First-principles data

RPBE run on the Σ11 (113)[1-10] symmetric tilt grain boundary in fluorite NiSi2, pulled along its normal at 0 K with the lateral lattice held, 42-site bicrystal 3.8 Å across at its narrowest with boundaries 12 Å apart, 450 eV cutoff, strain counted from the clean bicrystal's length, tension positive (remark: not fully relaxed; a rearranged structure's, as it has already given way in part) finished: normal stress at 15% strain = 10.2 GPa
optB88-vdW//rev-vdW-DF2 run on reaction Al(CH3)2* + CuI* → Al(CH3)2I* + Cu* on Al/Cu-terminated θ-CuAl2(101) (remark: this method puts whole depositions too far uphill; an adsorbate has partly split) finished: energy change of the surface reaction, each species adsorbed on its own = 0.05 eV